When a fluorine substitutional on oxygen in ordered Hf$_{0.5}$Zr$_{0.5}$O$_{2}$ [Pc] (ordered alloy, ground-state structure in each charge state) is calculated with HSE (remark: the supercell may bias an open shell's anisotropy; a charge isn't stable at this strain; not checked against measurements), the E$_{form}$(ε$_{biax}$ = -2%) − E$_{form}$(ε$_{biax}$ = 0), (001) plane, q = 0 is 38 meV.